Simulation summary

m-ZrO2, V_O, RTA solution at 300 K, tetracoordinated oxygen site, charge-neutral, 1×10²⁶ defects/m³ / HSE06 (partly with r2SCAN force constants) + T-matrix and Boltzmann transport (remark: the same calculation in r2SCAN missed its lab check; the host's anharmonic force constants fit less well than usual; a lower structure may have been missed; this charge state may not be the stable one) / phonon frequency (below which 50% of the heat is carried) 2.9 THz / phonon mean free path (below which 50% of the heat is carried) 26 nm
rutile SnO2 (space group P4_2/mnm, no. 136), Mg interstitial, charge state +2, free-carrier scattering neglected, defect concentration 1 × 10²⁰ cm⁻³, T = 300 K, RTA / HSE06 (partly with r2SCAN force constants) + T-matrix and Boltzmann transport (remark: the same calculation in r2SCAN missed its lab check on dopants that give free carriers; the defect's scattering is probably a little low) / phonon frequency (below which 50% of the heat is carried) 2.4 THz / phonon mean free path (below which 50% of the heat is carried) 100 nm
3C-SiC, Mn interstitial, charge state +1, free-carrier scattering neglected, defect concentration 1 × 10²⁰ cm⁻³, T = 300 K, RTA / HSE06 (partly with r2SCAN force constants) + T-matrix and Boltzmann transport (remark: the same calculation in r2SCAN missed its lab check on dopants that give free carriers; the defect's scattering is probably a little low; may not be converged in the phonon mesh) / phonon frequency (below which 50% of the heat is carried) 3.2 THz / phonon mean free path (below which 50% of the heat is carried) 880 nm
c-BP, Ta interstitial, charge state +1, free-carrier scattering neglected, defect concentration 1 × 10²⁰ cm⁻³, T = 300 K, RTA / r2SCAN + T-matrix and Boltzmann transport (remark: this method missed its lab check on dopants that give free carriers) / phonon frequency (below which 50% of the heat is carried) 2.9 THz / phonon mean free path (below which 50% of the heat is carried) 66 nm
alpha-Al2O3 (space group R-3c), interstitial Co, charge +1, 2 unpaired electrons, no free-carrier scattering, 1e20 defects/cm³, 300 K, relaxation-time approximation / HSE06 (partly with r2SCAN force constants) + T-matrix and Boltzmann transport (remark: the same calculation in r2SCAN missed its lab check on dopants that give free carriers; the defect's scattering is probably a little low; leaves out scattering by the defect's spin or reorientation) / phonon frequency (below which 50% of the heat is carried) 3.9 THz / phonon mean free path (below which 50% of the heat is carried) 55 nm
ZnInGaO4 (space group R3m), Mn on Zn's site, ordered model, charge +3, 2 unpaired electrons, no free-carrier scattering, 1e20 defects/cm³, 300 K, relaxation-time approximation / PBEsol (partly with r2SCAN force constants) + T-matrix and Boltzmann transport (remark: the same calculation in r2SCAN missed its lab check on dopants that give free carriers; the defect's scattering is probably a little low; leaves out scattering by the defect's spin or reorientation; the real, disordered material conducts heat much less well) / phonon frequency (below which 50% of the heat is carried) 1.2 THz / phonon mean free path (below which 50% of the heat is carried) 260 nm
α-Ga2O3 (space group R-3c), S on O's site, neutral, 1e20 defects/cm³, 300 K, relaxation-time approximation / r2SCAN + T-matrix and Boltzmann transport (remark: this method missed its lab check) / phonon frequency (below which 50% of the heat is carried) 2.5 THz / phonon mean free path (below which 50% of the heat is carried) 69 nm
wurtzite AlN, Cr interstitial, within the relaxation time approximation at 300 K, 1 × 10^20 defects per cm^3, each with charge +3 and 3 unpaired electrons, no scattering by free carriers / PBEsol (partly with r2SCAN force constants) + T-matrix and Boltzmann transport (remark: the same calculation in r2SCAN missed its lab check on dopants that give free carriers; the defect's scattering is probably a little low; leaves out scattering by the defect's spin or reorientation) / phonon frequency (below which 50% of the heat is carried) 3.0 THz / phonon mean free path (below which 50% of the heat is carried) 430 nm
hexagonal InN, O interstitial, q = +1, S = 1/2, n_def = 1 × 10²⁰ cm⁻³, T = 300 K, RTA solution, no scattering by free electrons or holes / r2SCAN + T-matrix and Boltzmann transport (remark: this method missed its lab check on dopants that give free carriers; the defect's scattering is probably a little low; leaves out scattering by the defect's spin or reorientation; rough, as an atom is too loosely held to be harmonic) / phonon frequency (below which 50% of the heat is carried) 1.7 THz / phonon mean free path (below which 50% of the heat is carried) 200 nm
bixbyite In2O3 (space group Ia-3), Co on In's site, S6-symmetric In site, charge +1, 1 unpaired electron, no free-carrier scattering, 1e20 defects/cm³, 300 K, relaxation-time approximation / r2SCAN + T-matrix and Boltzmann transport (remark: this method missed its lab check on dopants that give free carriers; the defect's scattering is probably a little low; leaves out scattering by the defect's spin or reorientation; the change in the bonds probably reaches beyond the atoms calculated) / phonon frequency (below which 50% of the heat is carried) 1.5 THz / phonon mean free path (below which 50% of the heat is carried) 130 nm
zinc-blende InP (space group F-43m), K on In's site, charge -2, K relaxed off the site, no free-carrier scattering, 1e20 defects/cm³, 300 K, relaxation-time approximation / PBEsol (partly with r2SCAN force constants) + T-matrix and Boltzmann transport (remark: the same calculation in r2SCAN missed its lab check on dopants that give free carriers; the defect's scattering is probably a little low) / phonon frequency (below which 50% of the heat is carried) 0.71 THz / phonon mean free path (below which 50% of the heat is carried) 600 nm
zinc-blende AlAs (space group F-43m, no. 216), As-site B, neutral defect with 2 unpaired electrons, concentration 1 × 10²⁰ cm⁻³, T = 300 K, RTA / r2SCAN + T-matrix and Boltzmann transport (remark: this method missed its lab check; leaves out scattering by the defect's spin or reorientation; rough, as its electronic state depends on the k-points; sensitive to a small gap between the defect's levels) / phonon frequency (below which 50% of the heat is carried) 2.5 THz / phonon mean free path (below which 50% of the heat is carried) 54 nm
wurtzite ZnO (space group P6_3mc, no. 186), Zn-site Cu, within the relaxation time approximation at 300 K, 1 × 10^20 defects per cm^3, each with charge +1 and 2 unpaired electrons, no scattering by free carriers / r2SCAN + T-matrix and Boltzmann transport (remark: this method missed its lab check on dopants that give free carriers; the defect's scattering is probably a little low; leaves out scattering by the defect's spin or reorientation; the change in the bonds probably reaches beyond the atoms calculated; sensitive to a small gap between the defect's levels) / phonon frequency (below which 50% of the heat is carried) 2.2 THz / phonon mean free path (below which 50% of the heat is carried) 97 nm